optB88-vdW//rev-vdW-DF2 gives the reaction CH3NC(CH3)NC* + O* → CH2NC(CH3)NC* + OH* on Ru(0001) (remark: not checked against measurements) a reaction energy (each species adsorbed separately) of 0.44 eV.
rev-vdW-DF2 gives the reaction Al(N(CH3)2)(CH3)2* → Al(N(CH3)2)(CH3)* + CH3* on Mo(111) (remark: this method puts whole depositions too far uphill) a reaction energy (each species adsorbed separately) of 0.03 eV.
rev-vdW-DF2 gives SiI4(ads) → SiI3(ads) + I(ads) on Si-terminated tetragonal MoSi2(112) (remark: not checked against measurements; an adsorbate has partly split) a reaction energy (each species adsorbed separately) of -0.43 eV.
rev-vdW-DF2 predicts that the elementary step *Al(N(CH3)2)3Cl → *Al(N(CH3)2)3 + *Cl over the Al-terminated Al3Ta (110) facet (remark: this method puts whole depositions too far uphill) has a reaction energy (each species adsorbed separately) of -0.28 eV.
r2SCAN+rVV10 predicts that the reaction O-H* + InCp → O-In* + CpH (InCp = (cyclopentadienyl)indium) on amorphous SiO2 with 4.1×10¹⁴ OH/cm² (1.45 nm² surface unit cell) (remark: not checked against measurements; one patch of a glass that a learned potential made; the slab has a lower form) has a reaction energy (from the separated reactants to the adsorbed products) of -0.59 eV, a reaction energy (from the separated reactants to the separated products) of 0.05 eV and a desorption energy of the gaseous product of 0.64 eV.